First-principles data

With PBEsol at r2SCAN's lattice, we obtain for substitutional Be in diamond cubic silicon (Fd-3m, cubic) (charge -1, C3v but nearly Td symmetry, local vibrational mode: the highest of 2, mainly a stretch of Si-Be, degenerate) a harmonic wavenumber for a supercell of 64 lattice sites of 578 cm^-1.
Calculations on the band of the skeletal bend at CH bonded to two C and Ru (mixed with the antisymmetric Ru-C stretch of CH bonded to two C and Ru; the lower in wavenumber of 2 such; 2 modes per cell) at the reacting site after the step O-H* + RuCp2 → O-Ru(C5H5)* + CpH on α-cristobalite SiO2(101) with 4.9 single silanols per nm² (1.6 nm² cell) with r2SCAN+rVV10 (remark: such values missed their lab check in r2SCAN+rVV10; the product may have lower forms) yield an ω_harm (intensity-weighted mean) of 583 cm^-1 and a harmonic frequency ω of the deuterated analog (D for H) of 518 cm^-1.